{"formula": "AlHF2", "sg": "C2/c, monoclinic", "case": "temperature: 300", "xc": "r2SCAN meta-GGA", "lattice thermal conductivity along c at 300 K by the Boltzmann equation in r2SCAN [W/(m K)]": 24.21}